Simulation summary

| Crystal | Symmetry | Method | Result |
|---|---|---|---|
| PbCd5Se4Te2 | P3m1 | PET-OMat-S (machine-learned potential) | average volume per atom 34 Å^3/atom |
| triclinic Hg1 Se3 Zn2 | P1, triclinic | PET-OMat-S (machine-learned potential) | formation energy -0.4 eV/atom |